Simulation summary

DFT (r2SCAN) predicts that a zirconium atom occupying a titanium lattice site (Zr$_{Ti}$) (14-fold site) in trigonal ordered Hf$_{0.5}$Ti$_{1.5}$Al (space group P-3m1, no. 164) (11.1% Zr doping) has an a-axis length of 4.626 angstrom, a c of 5.709 angstrom, a doped-site bond distance d$_{avg}$, averaged over the 14 nearest neighbours of 3.009 angstrom and a volumetric strain based on volume per atom of 2.068 %.

r²SCAN+rVV10 predicts that the (101) surface of Ti3MoCo2 (space group P4/mmm) (8.6 Å film) has a calculated E$_{gap}$ of 0.00 eV.

PBEsol+DMFT predicts that Cu2MnSiSe4 (space group I-42m) has a largest screened d-shell local moment in the paramagnetic phase of 4.806 Bohr magnetons and a maximum instantaneous local moment of a d shell of 4.827 Bohr magnetons.

DFT (r2SCAN) predicts that the (100) MoSi2-type Au$_2$Al surface (slab thickness = 8.3 Å) has a specific surface energy of 1.26 J/m².

DD-r²SCANH gives triclinic LiBaBiICl$_5$ (space group P1, no. 1) a calculated E$_{gap}$ of 5.33 eV.

DFT (PBEsol) predicts that YPt5As (space group P4/mmm) has a D(E) averaged from about 0.4 eV below to about 0.4 eV above E$_F$ of 0.255 states/eV per atom.

DFT (PBEsol) predicts that a neutral Zr vacancy (20-fold site) in Zr3Pd2Zn7 (space group C2/m) (36-atom cell) has a D(E) averaged from about 0.4 eV below to about 0.4 eV above E$_F$ of 0.836 states/eV per atom.

DFT (PBEsol) predicts that PtAg2Cu3 (space group Pmmm) has a min. optical phonon freq. at Γ (imag. as negative) of 63.86 1/cm.

MACE-MPA-0 (machine-learned potential) predicts that tetragonal W$_4$Pt$_5$Cu (space group P4/mmm, no. 123) has a min. optical phonon freq. at Γ (imag. as negative) of 39.19 1/cm.

optB88-vdW gives a neutral Ti vacancy (site 2 of 3) in Ti5O (space group C2/c) (36-atom cell, Ti-rich) (remark: doubtful: it includes the strain energy of another functional's geometry) a formation energy of 2.46 eV.

DFT (r2SCAN) predicts that cubic Co$_2$GaGe (space group Fm-3m, no. 225) (remark: doubtful: it includes the strain energy of another functional's geometry) has a formation energy of -0.10 eV per atom.

DFT (r2SCAN) gives the (0001) surface of NiSn3 (space group P63/m) (7.9 Å film) a specific surface energy of 0.56 J/m².

DFT (PBEsol) gives Mo substituting for W in HfWSi (space group Pnma) (12.5% Mo) a D(E) averaged from about 0.4 eV below to about 0.4 eV above E$_F$ of 0.405 states/eV per atom.

DFT (r2SCAN) gives tetragonal MnIr$_2$Co (space group P4/mmm, no. 123) a D(E) averaged from about 0.4 eV below to about 0.4 eV above E$_F$ of 0.985 states/eV per atom, a spin polarization around the Fermi energy of 13.70 % and a largest single-site spin moment (m$_{max}$) of 3.368 Bohr magnetons.

HSEsol predicts that a neutral S vacancy (next to 1 As and 2 In) in a sheet of InAsS3 (20-atom cell) has a calculated widest gap in the density of states around E$_F$ of 1.375 eV and a calculated electronic gap between occupied and empty levels of 1.375 eV.

rSCAN predicts that Zn substituting for Cu (next to 8 Cu) in Pd3Cu4 (space group R-3) (1 in 16) (remark: doubtful: it includes the strain energy of another functional's geometry) has an energy of substitution of -0.67 eV.

HISS gives a neutral missing chromium atom (V$_{Cr}$) in tetragonal Mo$_5$Cr$_4$ (space group I4/mmm, no. 139) (cell size N$_{atoms}$ = 27) (remark: doubtful) a D(E) averaged from about 0.4 eV below to about 0.4 eV above E$_F$ of 0.490 states/eV per atom.

DFT-LDA predicts that a neutral missing tellurium atom (V$_{Te}$) in monoclinic K$_2$Cd$_2$STe$_2$ (space group C2/m, no. 12) (vs. pure elements, 28 atoms/cell) (remark: doubtful: it includes the strain energy of another functional's geometry) has a formation energy of 2.25 eV.

DFT (PBEsol) gives monoclinic RhSbO$_4$ (space group P2$_1$/c, no. 14) a bulk modulus B of 189 GPa.

hybrid DFT (HSE06) predicts that monoclinic LuBiO$_4$ (space group P2$_1$/c, no. 14) has a calculated minimum direct band gap of 2.072 eV.

r²SCANh gives triclinic ordered BaSn$_{0.75}$Ge$_{0.25}$O$_3$ (space group P1, no. 1) a calculated E$_{gap}$ of 3.75 eV.

PET-MAD-S 1.6 (machine-learned potential) gives trigonal KNaAsH (space group P3m1, no. 156) a bulk modulus B of 19 GPa.

DFT (r2SCAN) predicts that neutral palladium on the zinc site (Pd$_{Zn}$) in rhombohedral Sr$_2$PdZn (space group R3m, no. 160) (cell size N$_{atoms}$ = 28) has a mean radial displacement of the defect's first coordination shell (positive outward) of 0.138 angstrom and a max. displacement of host atoms of 0.138 angstrom.

HSEsol predicts that NbW2MoSe8 (space group Cm) has a D(E) averaged from about 0.4 eV below to about 0.4 eV above E$_F$ of 0.200 states/eV per atom.